Simulation summary

Calculations on alpha-trigermanium tetranitride with G₀W₀@r2SCAN yield a computed minimum direct gap minus fundamental gap from G0W0, excluding exciton binding of 0.05 eV. With r2SCAN, we obtain for a (201̄)-oriented surface of Fe₈Al₂Si [C2/m, #12] a vacuum work function of 4.55 eV.